formula, space group, functional, remark, result
Sr5InSi2, I4/mcm, r2SCAN, -, In 5s orbital occupancy per atom 1.7; normalized first moment of the occupied In 5s projected density of states about E_F -5.03 eV; In 5p orbital occupancy per atom 3.4; normalized first moment of the occupied In 5p projected density of states about E_F -0.80 eV; Si 3p orbital occupancy per atom 4.0; normalized first moment of the occupied Si 3p projected density of states about E_F -1.46 eV
C12H10Li2O6, C2/c, r2SCAN+rVV10, -, volume per atom 9.6 A^3/atom
Ta3Zn, P4/mmm, r2SCAN, -, average Bader volume of Ta 17.4 Å3; average Bader volume of Zn 15.6 Å3
Ti4V2Ga3C3, C2/c, r2SCAN, -, nearest-neighbour bond length d(V–C) 2.02 Å; nearest-neighbour bond length d(Ti–C) 2.10 Å; nearest-neighbour bond length d(V–Ga) 2.74 Å
La2MgRh4Ga3, P-4m2, r2SCAN, -, absorptive part ε_2 of the interband dielectric function averaged from 800 to 2500 nm 39
Li4TaNb3O12, R3, r2SCAN, -, basal-plane hole effective mass 3.5 m0; c-axis hole effective mass 9.3 m0
TaIr3Ga2, P4/mmm, r2SCAN, -, rigidity modulus 118 GPa; elastic modulus 310 GPa; ν 0.31; D_calc 17.2 g/cm³; bulk modulus 268 GPa; universal anisotropy index (5G_V/G_R + K_V/K_R − 6) 0.13
Ti3Pt3Zn2, Immm, r2SCAN, "metallic, and in good metals electrons carry most of the heat", K/μ 2.17; longitudinal speed of sound 4.94 km s⁻¹; v_t 2.64 km s⁻¹; v_m 2.95 km s⁻¹; characteristic Debye temperature Θ 357 K; lower limit of lattice thermal conductivity 0.94 W/m·K
ordered SnTe0.8S0.2, R3m, r2SCAN+rVV10, -, nearest-neighbour bond length d(Sn–S) 2.88 Å; nearest-neighbour bond length d(Sn–Te) 3.10 Å
CaPtAl2, Cmcm, r2SCAN, -, E_f -0.93 eV/atom
CuMnS2, Pmma, r2SCAN, -, CIELAB lightness L* 59; CIELAB red-green coordinate a* 0.00; CIELAB b* -2; C* (CIELAB color) 2
Sr2Rh5Cu12, R-3m, r2SCAN, -, maximum ρλ over the transport axes 31.1 ×10⁻¹⁶ Ω m²; spin polarization of the current 7 %
Sr2Pt3CuSn4, P-4m2, r2SCAN, -, D_calc 9.39 g/cm³
ordered Hg0.5Zn0.5Se, Pmn2_1, r2SCAN+rVV10, -, second-order elastic constant C44 27.8 GPa; second-order elastic constant C55 28.9 GPa; second-order elastic constant C66 10.6 GPa
Li2CeMnCl8, P2/m, r2SCAN+U+rVV10 shifted to the HSE06 gap, -, calculated energy difference ΔE (absorption onset minus band gap) 0.14 eV; energy at which direct absorption first reaches 10 per micrometre 1.73 eV; 589 nm absorption coefficient due to k-conserving transitions 1.2 per μm; ideal PCE at 0.5 μm absorber thickness (direct transitions only) 22.9 %
NbIrZn2, F-43m, r2SCAN, -, Nb 4d orbital occupancy per atom 4.8; VBM-referenced center of mass of the occupied Nb 4d partial DOS -2.67 eV; Ir 5d orbital occupancy per atom 8.1; VBM-referenced center of mass of the occupied Ir 5d partial DOS -3.15 eV; Zn 3d orbital occupancy per atom 10; VBM-referenced center of mass of the occupied Zn 3d partial DOS -7.53 eV